DFT results

monocation [Cu(H2NSO3)(H2O)5]⁺ in water solution, octahedral, doublet, ligand bound by 1 amide N; ligand, in any protonation state: sulfamate; B3LYP-D4/C-PCM with 12 explicit outer waters; mean bond length from Cu to the ligand's amide N: 2.077 Å; average copper–water bond length: 2.187 Å; number of H-bonds donated by the solute to the outer waters: 10; number of H-bonds accepted by the solute from the outer waters: 5